Within OFR2, ordered BaGa$_{0.5}$Al$_{3.5}$ in No. 115 is found to have a formation enthalpy of -0.32 eV atom⁻¹.

Within PBEsol, SnMo$_3$Nb$_3$Ge in No. 146 is found to have an average volume per atom of 16.4 Å³ per atom.

Within HISS, ordered Ta$_{0.5}$Nb$_{0.5}$SbO$_5$ in No. 38 is found to have a theoretical E$_{gap}$ of 6.09 eV.

Within PBEsol, GaTa$_3$ in No. 223 is found to have an electronic density of states near the Fermi level (within about 0.2 eV) of 1.405 states/eV per atom.